With rev-vdW-DF2, we obtain for the reaction Mo(CH2CHCH2)Cp(CO)2* → Mo(cyclo[CCHCHCHCH])(CH2CHCH2)(CO)2* + H* on Mo(321) precovered with 1.8 (Cp) per nm² (1.67 nm² cell) (remark: this method missed its lab check on clean surfaces' barriers) an E$_{TS}$ − E(gas-phase reactant) of -4.19 eV.
Calculations on the reaction N2O* → NO* + N* on Ru(0001) precovered with 4.9 C2H5 per nm² (1.02 nm² cell) with RPBE//rev-vdW-DF2 (remark: the layer has a lower arrangement that the search missed; the layer rearranges into a higher form than its reference, and a lower one may exist; the search may have missed a lower arrangement of the layer; any barrier to entering the layer is left out) yield an E$_{TS}$ − E(gas-phase reactant) of 0.27 eV.